First-principles data

Formula  Symmetry  Case  Theory  Result
Sc₄PSe₂S  P2/m, no. 10  (101̄)-oriented surface, terminated by Sc₂PSe over Sc and, on the other side, terminated by Sc over SeS  r2SCAN  mean surface energy γ 0.66 J m⁻²; mean direction-averaged surface stress (tensile positive) 1.8 N/m
CaCuIn2  Cmcm  (001) surface, ending in half a plane of In over In and, on the other side, ending in half a plane of In over CaCu  r2SCAN  mean surface energy γ 1.05 J m⁻²; mean direction-averaged surface stress (tensile positive) 1.1 N/m
ordered Cu₃Ta₀.₅Nb₀.₅S₄  P4̄m2, no. 115  (100)-oriented surface, terminated by half a plane of Cu₂S₂ over CuTaS₂, Cu₂S₂ and CuNbS₂ and, on the other side, terminated by half a plane of Cu₂S₂ over CuNbS₂, Cu₂S₂ and CuTaS₂  r2SCAN  mean surface energy γ 0.65 J m⁻²; energy of the lowest unoccupied surface state below the CBM 0.23 eV; mean direction-averaged surface stress (tensile positive) 0.1 N/m
Y5Si3  P63/mcm  (10-10) surface, ending in Y over Y and Si and, on the other side, ending in YSi over Y  r2SCAN  mean surface energy γ 1.39 J m⁻²; mean direction-averaged surface stress (tensile positive) 0.9 N/m
scandium germanide (Sc₃Ge₇)  Cmmm, no. 65  (010)-oriented surface, terminated by Sc over Ge and, on the other side, terminated by 2 Ge over ScGe  r2SCAN  mean surface energy γ 0.85 J m⁻²; mean direction-averaged surface stress (tensile positive) 0.3 N/m
manganese arsenide (Mn₄As₃)  C2/m, no. 12  (201̄)-oriented surface, terminated by half a plane of Mn over MnAs and, on the other side, terminated by half a plane of Mn over Mn and As  r2SCAN  mean surface energy γ 0.79 J m⁻²; mean direction-averaged surface stress (tensile positive) 0.8 N/m
SrCaPd2Sn4  Amm2  (100) surface, ending in Sn over CaPd and, on the other side, ending in Sn over SrPd  r2SCAN  mean surface energy γ 0.76 J m⁻²; mean direction-averaged surface stress (tensile positive) 1.6 N/m
lanthanum palladium aluminum germanide (La₃PdAl₃Ge₂)  P6̄2m, no. 189  (112̄0)-oriented surface, terminated by Al over 2 La and, on the other side, terminated by 2 Al over PdGe₂  r2SCAN  mean surface energy γ 0.97 J m⁻²; mean direction-averaged surface stress (tensile positive) 0.8 N/m
ordered LiTa₀.₂₅Nb₀.₇₅O₃  R3, no. 146  (011̄2)-oriented surface, terminated by half a plane of O over 2 Li, 2 O and 2 Nb and, on the other side, terminated by half a plane of O over 2 O and TaNb  r2SCAN  mean surface energy γ 1.48 J m⁻²; mean direction-averaged surface stress (tensile positive) -1.1 N/m
Ag3Sb  Pmm2  (001) surface, ending in Sb over Ag and, on the other side, ending in Ag over Ag and Ag  r2SCAN  mean surface energy γ 0.57 J m⁻²; mean direction-averaged surface stress (tensile positive) 1.6 N/m
intermetallic Ca₅Zn₂In  I4/mcm, no. 140  (101)-oriented surface, terminated by Ca over Ca and Zn and, on the other side, terminated by Ca over Zn  r2SCAN  mean surface energy γ 0.73 J m⁻²; mean direction-averaged surface stress (tensile positive) 0.5 N/m
ordered CuInSe₁.₅S₀.₅  C2, no. 5  (201̄)-oriented surface, terminated by Cu over S and, on the other side, terminated by Se over In  r2SCAN  mean surface energy γ 0.45 J m⁻²; mean direction-averaged surface stress (tensile positive) -0.1 N/m
Sc5Te2  Cmcm  (110) surface, ending in Sc over Sc and Te and, on the other side, ending in Te over Sc, Sc and Te  r2SCAN  mean surface energy γ 0.90 J m⁻²; mean direction-averaged surface stress (tensile positive) 1.8 N/m
huntite-type LaFe₃B₄O₁₂  -  (101̄1)-oriented surface, terminated by O over O and Fe and, on the other side, terminated by O over O and B  r²SCAN+U  mean surface energy γ 0.81 J m⁻²; E − E_VBM of occupied surface states 0.60 eV; energy of the lowest unoccupied surface state below the CBM 0.22 eV; mean direction-averaged surface stress (tensile positive) 2.0 N/m
intermetallic MgFeIr₄Ga₂  P4/mmm, no. 123  (101)-oriented surface, terminated by half a plane of Ir over 2 Ga, 2 Ir and MgFe and, on the other side, terminated by half a plane of Ir over MgFe, 2 Ir and 2 Ga  r2SCAN  mean surface energy γ 2.48 J m⁻²; mean direction-averaged surface stress (tensile positive) 2.5 N/m
ordered Ta₀.₅Nb₂.₅Sb  P4̄m2, no. 115  (101)-oriented surface, terminated by 2 Sb over TaNb and, on the other side, terminated by 2 Nb over 2 Nb and TaNb  r2SCAN  mean surface energy γ 2.07 J m⁻²; mean direction-averaged surface stress (tensile positive) 3.0 N/m